DFT results

We ran rev-vdW-DF2 on SiH(ads) on Ru(0001) (surface cell area 1.02 nm²) and found that its work function at a coverage of 9.8 per nm² is 4.31 eV, its mean Bader charge per adsorbate at 9.8 per nm² is 0.46 e, its work function at a coverage of 11.8 per nm² is 4.14 eV, its mean Bader charge per adsorbate at 11.8 per nm² is 0.47 e, its work function at a coverage of 13.8 per nm² is 3.93 eV and its mean Bader charge per adsorbate at 13.8 per nm² is 0.49 e.

We ran r²SCAN+rVV10 on a pseudomorphic Cu overlayer on Ru(0001) (3-layer film) and found that its work function (WF) is 4.59 eV, its minimum first-layer–substrate Ru distance is 2.63 Å, its average Bader charge of the first-layer atoms is 0.03 e, its magnitude of the topmost atomic layer's Hirshfeld magnetic moment per atom (spin only) is 0.00 μ_B and its top-layer ε_d relative to E_F is -2.38 eV.

When a freestanding 1.07-nm-thick (111)-oriented thin film of NiAl (Pm3̄m) (13-atomic-layer slab, Al termination on both surfaces, ordered Cl overlayer adsorbed on the upper one at a coverage of 7.1 atoms/nm²) is calculated with RPBE on rescaled r²SCAN geometries (remark: this method missed its lab check on elements' work functions), the WF (avg. of top and bottom faces) is 5.29 eV.

We ran r²SCAN+rVV10 on a pseudomorphic Nb overlayer on Ir(110) (1 ML coverage) and found that its work function (WF) is 3.90 eV, its minimum first-layer–substrate Ir distance is 2.69 Å, its average Bader charge of the first-layer atoms is 0.94 e, its magnitude of the topmost atomic layer's Hirshfeld magnetic moment per atom (spin only) is 0.73 μ_B and its top-layer ε_d relative to E_F is 0.34 eV.

When bare Cu(111) (0.66 nm² cell) is calculated with RPBE//r²SCAN+rVV10, the work function (WF) is 4.66 eV.

We ran rev-vdW-DF2 on Al(CH₃)(ads) on Mo(110) (surface cell area 1.12 nm²) and found that its work function at a coverage of 0.9 per nm² is 4.76 eV, its mean Bader charge per adsorbate at 0.9 per nm² is 0.49 e, its work function at a coverage of 3.6 per nm² is 4.73 eV, its mean Bader charge per adsorbate at 3.6 per nm² is 0.48 e, its work function at a coverage of 7.1 per nm² is 4.71 eV and its mean Bader charge per adsorbate at 7.1 per nm² is 0.45 e.

When an adlayer of SiCl on Ni-terminated δ-Ni2Si(100) (axes b < a < c) (1.05 nm² cell) is calculated with rev-vdW-DF2, the work function at a coverage of 1.0 per nm² is 5.28 eV, the mean Bader charge per adsorbate at 1.0 per nm² is 0.10 e, the work function at a coverage of 5.7 per nm² is 5.45 eV, the mean Bader charge per adsorbate at 5.7 per nm² is 0.32 e, the work function at a coverage of 7.6 per nm² is 5.48 eV and the mean Bader charge per adsorbate at 7.6 per nm² is 0.30 e.

When a pseudomorphic V overlayer on Nb(100) (3-layer film) is calculated with r²SCAN+rVV10, the work function (WF) is 3.74 eV, the minimum first-layer–substrate Nb distance is 2.77 Å, the average Bader charge of the first-layer atoms is 0.22 e, the magnitude of the topmost atomic layer's Hirshfeld magnetic moment per atom (spin only) is 2.18 μ_B and the top-layer ε_d relative to E_F is 0.97 eV.